Calculated properties

* ordered SrNiCuSi$_{0.5}$Ge$_{0.5}$ (P3m1, #156), m/n superlattice, m = 1, n = 1: PET-OMat-S (machine-learned potential) volume 19.6 A^3/atom
* Po$_{3}$P$_{2}$ (R$\bar{3}$m, #166): MVS calculated energy gap 0.00 eV